DFT results

compound, space group, functional, incompressibility [GPa]
CsClF2, C2/m, DFT-PBEsol, 11
Ba₂UNiO₆, "Fm-3m, cubic", PBEsol+U, 129
In₄Bi₃SbO₈, "R-3m, rhombohedral", DFT-PBEsol, 124
CsRb3Na2As2, P3m1, DFT-PBEsol, 14